DFT results

rev-vdW-DF2 gives C2H6_ad → 2 CH3_ad on Al/Ni-terminated NiAl(110) (remark: not checked against measurements) a reaction energy with each species adsorbed separately of 1.03 eV.

rev-vdW-DF2//r2SCAN+rVV10 gives the reaction HF(g) → HF(surface, split or whole) on initially uncovered monoclinic-phase ZrO2 (-111) facet following adsorption of 10.5 HF per square nanometre (1.33 nm² cell) (remark: not checked against measurements; a rebuilt layer, which a real surface needn't reach) a mean ΔE_rxn from zero up to this coverage of -1.34 eV and a ΔE_r averaged over the coverage interval starting at 6.8 nm⁻² and ending at this coverage of -0.83 eV.